First-principles data

non-crystalline Al2O3 with 7.2 surface OH groups per square nanometer, full inhibitor layer of trimethylamine (bound by NMe3 → NMe3*), 1.11 nm² supercell, coverage of 0.9 molecules/nm² by r2SCAN+rVV10 (remark: another form might fill its gaps; one patch of a glass that a learned potential made; the slab has a lower form; this layer may not form) -> E_HOMO − E_vac of the slab -6.22 eV, energy of the slab's lowest empty electronic level with the vacuum level at zero -1.57 eV
α-cristobalite SiO2(101) slab with 4.9 single Si–OH groups per square nanometer of surface, reaction O-H* + SiH3(NSi2H6) → O-SiH2(NSi2H6)* + H2 (first ligand exchange), 1.63 nm² supercell by r2SCAN+rVV10 -> top of the slab's occupied states referenced to vacuum after the step once any gaseous product has left -7.03 eV, lowest unoccupied orbital energy of the slab on the vacuum scale after the step, once any gaseous product has left -1.47 eV, post-step minus pre-step surface dipole moment per cell (outward positive, any released gas excluded) 0.10 e Å
β-Si3N4(0001) with 6.0 × 10¹⁴ Cl/cm² and 6.0 × 10¹⁴ NH/cm², etch step (*N)2(*NH)SiCl + HF(g) → (*N)2(*NH)SiF + HCl(g) (HF replacing Cl), 1.50 nm² surface cell by r2SCAN+rVV10 (remark: one edge is a state of the slab's back) -> slab HOMO energy vs. vacuum before the reaction step -6.42 eV, slab conduction band minimum (CBM) including surface states, relative to vacuum, before reaction -1.85 eV, top of the slab's occupied states relative to vacuum at the end of the step, with any evolved gas removed -6.41 eV
Si(100)-(2×1), with one Cl on each dimer atom, etch step (*Si)2(*SiCl)CCl + HCl(g) → (*Si)(*SiCl)CHCl + *SiCl (HCl breaking the C-Si back bond; C in place of the reacting Si atom), 1.18 nm² cell by r2SCAN+rVV10 (remark: its k-points omit Γ, so the gap may be too wide) -> slab HOMO energy vs. vacuum before the reaction step -6.22 eV, slab conduction band minimum (CBM) including surface states, relative to vacuum, before reaction -4.77 eV
a-HfO2 surface after ligand exchange of 3.3 OH/nm² by Cl, starting from 6.7 OH/nm², 1.20 nm² surface cell by r2SCAN+rVV10 (remark: a rebuilt layer, which a real surface needn't reach; one patch of a glass that a learned potential made) -> HOMO level of the slab relative to vacuum -7.10 eV, lowest empty electronic level of the slab, measured from vacuum -2.88 eV
hydrogen-terminated germanium (110) with one Ge-H bond per top-layer atom, etch step (*Ge)(*GeH)2GeF + HF(g) → (*Ge)(*GeH)GeF2 + *GeH2 (HF breaking the Ge-Ge chain bond), 1.36 nm² surface cell by r2SCAN+rVV10 (remark: its k-points omit Γ, so the gap may be too wide) -> slab HOMO energy vs. vacuum before the reaction step -5.18 eV, slab conduction band minimum (CBM) including surface states, relative to vacuum, before reaction -3.05 eV